r2SCAN+rVV10 gives the band of the antisymmetric Si-O stretch of O bonded to two Si (one mode per cell) at the reacting site after the step O-SiMe3* + Si2Cl6 → O-Si(SiCl3)Cl2* + SiMe3Cl (earlier: SiMe3(NMe2) binds at O-H and loses NMe2 as HNMe2; SiCl3 = trichlorosilyl) on Q³ α-cristobalite SiO2(101) surface (4.9 SiOH nm⁻²) (A_cell = 1.6 nm²) (remark: the product may have lower forms) a mean length of the stretching bonds of 1.619 Å and a Cartesian force constant between the bond's two atoms (along the bond) of 26.7 eV/Å².